First-principles data

| formula | symmetry | system | method | remark | result |
|---|---|---|---|---|---|
| the gas-phase dissociative electron attachment e⁻ + WHF → WH + F⁻ | - | - | CCSD(T)//ωB97X-D3(BJ) | not checked against measurements | 0 K thermochemical threshold energy 2.25 eV |
| Si segregant at the O-terminated Ir(111)/SiO2(0001) coincidence interface (SiO2 as α-quartz) | - | minimum-energy interstitial site, 1 solute atom/0.83 nm², supercell matching 13:4 surface cells, rotation θ = 13.9°, ε(SiO2) = -0.4%, -0.4% | r2SCAN | not checked against measurements; an idealized interface, with no sites tried inside the SiO2; the partner has distorted; an atom of the other material was displaced | segregation energy relative to a substitutional site in bulk Ir (negative = favorable segregation) -4.06 eV |
| amorphous In-Ga oxide (In:Ga = 3:1) | - | In atom (neighbours O at 2.06, 2.11, 2.16, 2.25 and 2.32 Å; H at 1.89 Å; nearest metal In at 3.26 Å; 1.89 Å from the defect) at interstitial H (charge -1; as H on metal; nearest metals In at 1.9 Å, In at 2.0 Å, Ga at 3.0 Å, In at 3.1 Å and In at 3.4 Å) | r2SCAN | such values missed their lab check, which had only other elements; a learned potential made the glass; usually not the lowest form at this charge; includes a lasting rearrangement of the glass | ¹¹⁵In nuclear quadrupole coupling constant (C_Q) 189 MHz; asymmetry η_Q of the quadrupole coupling tensor 0.45 |
| amorphous In-Ga-Zn oxide (In:Ga:Zn = 1:3:2) | - | In atom (bonded to 6 O at 2.09 to 2.41 Å), defect-free, quenched sample 3 | LAK on r²SCAN geometries | such values missed their lab check, which had only other elements; a learned potential made the glass; the sign means little, as η is near 1 | ¹¹⁵In nuclear quadrupole coupling constant (C_Q) -84 MHz |
| a 6-atom Ru cluster on hydroxylated α-Al2O3(0001), with 15.3 bridging OH per nm² | - | lowest form found, unreacted with the surface | rev-vdW-DF2 | the same calculation in r2SCAN+rVV10 missed its lab check; rests on an intact structure that is metastable against reacting with the surface | binding energy per atom relative to isolated adatoms (positive = bound) 3.47 eV; detachment energy of one atom to an isolated adatom 5.03 eV |
| 5-layer stack of WSe2 in AbA BcB CbC AcA CaC stacking | - | stacking listed bottom to top, anions in uppercase | optB86b-vdW | not checked against measurements | vdW gap d_vdW between layers 1 and 2 from the bottom (atomic plane to atomic plane) 3.198 angstrom; vdW gap d_vdW between layers 2 and 3 from the bottom (atomic plane to atomic plane) 3.187 angstrom; vdW gap d_vdW between layers 3 and 4 from the bottom (atomic plane to atomic plane) 3.199 angstrom; vdW gap d_vdW between layers 4 and 5 from the bottom (atomic plane to atomic plane) 3.188 angstrom |
| hydroxylated monoclinic HfO2(-111), with 2.3 terminal OH and 2.3 bridging OH per nm² | - | C atom (bonded to H, O and C, and to O of the surface) of intact adsorbed butanal, coverage 0.76 per nm² | HSE06 ΔSCF on r²SCAN+rVV10 geometries | not checked against measurements; a bond of the surface opens | core-level C 1s binding-energy shift (relative to C bonded to H, O and C in gaseous butanal) -1.43 eV |
| vapor-phase conversion of PtCl2(CO) into PtH(NH2)Cl2(CO) via NH3 oxidative addition | - | - | ωB97X-D3(BJ) | - | Δ‡S at 298 K and 1 bar (singlet PES, referenced to separated reactants) -156.4 J/(mol K); ΔZPE‡ (singlet, relative to separated reactants) -2.1 kJ mol⁻¹ |
| the gas-phase dissociation SiF(NH3)⁺ → SiF + NH3⁺ | - | - | ωB97M-V//ωB97X-D3(BJ) | not checked against measurements | D(0 K) 5.08 eV |
| C2H2 adsorbed on Ru(0001)-(2×2)-O with 0.25 ML O in hcp hollows | - | non-dissociative adsorption, θ = 0.99 nm⁻² | vdW-DF2 | - | shortest bond length between an C atom of the adsorbate and an Ru atom of the surface 2.09 angstrom |
| amorphous InGaZnO_x (In/Ga/Zn molar ratio 10/1/1) | - | In atom (neighbours O at 2.15, 2.17, 2.18, 2.18, 2.22 and 2.22 Å; nearest metal In at 3.14 Å; 2.91 Å from the defect) at interstitial H (charge +1; as a hydroxyl; nearest metals In at 2.5 Å, In at 2.6 Å, In at 2.8 Å, In at 2.9 Å and In at 2.9 Å) | r²SCAN ΔSCF | not checked against measurements; a learned potential made the glass; the structure isn't a minimum in HSE06; includes a lasting rearrangement of the glass; without the cell's charged background, about 0.2 eV higher per unit of positive charge | In 3d binding energy relative to the average for indium in the defect-free film -0.30 eV |
| Al2Ca | Fd-3m | Ca excess of 0.2 at.% | PBEsol + dilute-defect thermodynamics | the same calculation in r2SCAN missed its lab check on diffusion in compounds; a lower path may exist | apparent activation energy for interstitial-mediated diffusion at 300 °C, Ca interstitial, formation plus migration 3.61 eV |